{"compound": "originally adsorbate-free amorphous InGaZnO4 following oxygen-to-fluorine exchange (7.7 O removed per nm², 2 F added per O removed)", "system": "periodic surface cell, 1.16 nm² in area", "method": "r²SCAN+rVV10", "remark": "a rebuilt layer, which a real surface needn't reach; one patch of a glass that a learned potential made", "nbb,broken per simulation cell": 1}
{"compound": "HF-adsorbed GaN(10-10) (surface density 2.0 HF nm⁻², no preadsorbed species)", "system": "periodic surface cell, 0.99 nm² in area", "method": "r²SCAN+rVV10", "nbb,broken per simulation cell": 0.0}
{"compound": "H-covered bixbyite In2O3(111) (10.1 H/nm², initially bare)", "system": "periodic surface cell, 1.78 nm² in area", "method": "r²SCAN+rVV10", "remark": "a rebuilt layer, which a real surface needn't reach; electrons probably enter the slab's conduction band, so it's sensitive to the cell and method", "nbb,broken per simulation cell": 23}
{"compound": "fluorinated m-HfO2(001) [7.6 bridging F nm⁻², 0.9 O nm⁻² → 2 F each]", "system": "periodic surface cell, 1.05 nm² in area", "method": "r²SCAN+rVV10", "remark": "a rebuilt layer, which a real surface needn't reach; the starting surface has a lower form", "nbb,broken per simulation cell": 2}
{"compound": "Si(100)-(2×1), with one H on each dimer atom, after replacing 5.1 H per nm² by Br", "system": "1.18 nm² cell", "method": "r²SCAN+rVV10", "nbb,broken per simulation cell": 0.0}
{"compound": "bare TiN(100) following oxygen adsorption, 8.4 × 10¹⁴ cm⁻² O added", "system": "periodic surface cell, 0.71 nm² in area", "method": "r²SCAN+rVV10", "remark": "a rebuilt layer, which a real surface needn't reach; the slab may be too thin", "nbb,broken per simulation cell": 13}
{"compound": "rearranged form of bare C54-TiSi2(001), after adsorbing 23.0 H per nm²", "system": "periodic surface cell, 1.57 nm² in area", "method": "r²SCAN+rVV10", "remark": "a rebuilt layer, which a real surface needn't reach", "nbb,broken per simulation cell": 24}
{"compound": "S-covered Al(110) at a coverage of 1.1 S atoms/nm², starting from the clean surface", "system": "periodic surface cell, 0.90 nm² in area", "method": "r²SCAN+rVV10", "nbb,broken per simulation cell": 0.0}
{"compound": "diamond(100)(2×1) + 23.7 F/nm², adsorbed on the bare symmetric-dimer surface", "system": "periodic surface cell, 1.01 nm² in area", "method": "r²SCAN+rVV10", "remark": "a rebuilt layer, which a real surface needn't reach; r2SCAN+rVV10's magnetism here may be an artefact", "nbb,broken per simulation cell": 18}
{"compound": "hydroxylated β-Ga2O3(010), with 5.8 terminal OH and 5.8 bridging OH per nm², after replacing 0.7 OH per nm² by F", "system": "1.37 nm² cell", "method": "r²SCAN+rVV10", "nbb,broken per simulation cell": 0.0}
{"compound": "originally bare MgO(100) in which 0.7 O per nm² were replaced by 2 Cl apiece", "system": "periodic surface cell, 1.41 nm² in area", "method": "r²SCAN+rVV10", "nbb,broken per simulation cell": 0.0}
{"compound": "initially bare AlN(10-10), after adsorbing 6.5 HBr per nm²", "system": "0.93 nm² cell", "method": "r²SCAN+rVV10", "nbb,broken per simulation cell": 0.0}
{"compound": "HCl-covered rutile SnO2(110) (3.1 HCl/nm², initially bare)", "system": "periodic surface cell, 1.29 nm² in area", "method": "r²SCAN+rVV10", "remark": "sensitive to the slab's thickness", "nbb,broken per simulation cell": 0.0}
{"compound": "N-covered Mo(110) at a coverage of 7.2 N atoms/nm², starting from the clean surface", "system": "periodic surface cell, 0.84 nm² in area", "method": "r²SCAN+rVV10", "nbb,broken per simulation cell": 0.0}
{"compound": "MoS2 monolayer with O on 8.6 S sites per nm²", "system": "periodic surface cell, 1.40 nm² in area", "method": "r²SCAN+rVV10", "nbb,broken per simulation cell": 0.0}
{"compound": "H-covered Ir(100) at a coverage of 3.4 H atoms/nm², starting from the clean surface", "system": "periodic surface cell, 1.18 nm² in area", "method": "r²SCAN+rVV10", "nbb,broken per simulation cell": 0.0}
{"compound": "initially bare bixbyite Y2O3(111), after adsorbing 0.5 HF per nm²", "system": "1.94 nm² cell", "method": "r²SCAN+rVV10", "nbb,broken per simulation cell": 0.0}
{"compound": "Br-covered Cu(100) at a coverage of 15.8 Br atoms/nm², starting from the clean surface", "system": "periodic surface cell, 1.01 nm² in area", "method": "r²SCAN+rVV10", "remark": "a rebuilt layer, which a real surface needn't reach", "nbb,broken per simulation cell": 56}
{"compound": "α-cristobalite SiO2(101) with 4.9 single silanols per nm², after replacing 1.2 OH per nm² by Cl", "system": "1.63 nm² cell", "method": "r²SCAN+rVV10", "nbb,broken per simulation cell": 0.0}
{"compound": "initially bare monoclinic ZrO2(-111), after adsorbing 0.8 HCl per nm²", "system": "1.33 nm² cell", "method": "r²SCAN+rVV10", "nbb,broken per simulation cell": 0.0}
{"compound": "O-covered Ru(0001) at a coverage of 5.3 O atoms/nm², starting from the clean surface", "system": "periodic surface cell, 0.76 nm² in area", "method": "r²SCAN+rVV10", "nbb,broken per simulation cell": 0.0}
{"compound": "Cl-covered Ag(100) at a coverage of 12.0 Cl atoms/nm², starting from the clean surface", "system": "periodic surface cell, 1.33 nm² in area", "method": "r²SCAN+rVV10", "remark": "a rebuilt layer, which a real surface needn't reach", "nbb,broken per simulation cell": 50}
{"compound": "initially bare NiSi(010), in the setting Pnma, whose b is the shortest axis, after adsorbing 10.6 Br per nm²", "system": "1.13 nm² cell", "method": "r²SCAN+rVV10", "remark": "a rebuilt layer, which a real surface needn't reach; the starting surface has a lower form", "nbb,broken per simulation cell": 13}
{"compound": "β-Si3N4(10-10) after N → 3 F substitution at 4.5 sites/nm² on the clean surface", "system": "periodic surface cell, 1.32 nm² in area", "method": "r²SCAN+rVV10", "remark": "a rebuilt layer, which a real surface needn't reach", "nbb,broken per simulation cell": 15}
{"compound": "initially clean α-Al2O3(0001) surface with 10.2 O atoms per nm² each replaced by 2 F", "system": "periodic surface cell, 1.37 nm² in area", "method": "r²SCAN+rVV10", "remark": "a rebuilt layer, which a real surface needn't reach", "nbb,broken per simulation cell": 1}
{"compound": "hydroxylated (0001) face of hexagonal-phase La2O3 in a rearranged configuration with OH, after exchanging 0.8 OH per square nanometer for chlorine", "system": "periodic surface cell, 1.20 nm² in area", "method": "r²SCAN+rVV10", "nbb,broken per simulation cell": 0.0}
{"compound": "initially bare NiAl(110), after adsorbing 17.3 H per nm²", "system": "0.92 nm² cell", "method": "r²SCAN+rVV10", "nbb,broken per simulation cell": 0.0}
{"compound": "initially bare RuAl(110), after adsorbing 12.0 H per nm²", "system": "1.00 nm² cell", "method": "r²SCAN+rVV10", "remark": "r2SCAN+rVV10's magnetism here may be an artefact", "nbb,broken per simulation cell": 0.0}
{"compound": "hydroxylated anatase TiO2(001) with 4.7 × 10¹⁴ terminal OH cm⁻² and 4.7 × 10¹⁴ adsorbed HCl cm⁻²", "system": "periodic surface cell, 1.28 nm² in area", "method": "r²SCAN+rVV10", "nbb,broken per simulation cell": 0.0}
{"compound": "initially bare wurtzite ZnO(10-10) with 1.5 O/nm² each replaced by 2 Cl", "system": "periodic surface cell, 1.34 nm² in area", "method": "r²SCAN+rVV10", "nbb,broken per simulation cell": 0.0}
{"compound": "Si0.5Ge0.5(100)-(2×1), with one Cl on each dimer atom, after replacing 1.6 Cl per nm² by F", "system": "periodic surface cell, 1.23 nm² in area", "method": "r²SCAN+rVV10", "remark": "one random arrangement of the alloy", "nbb,broken per simulation cell": 0.0}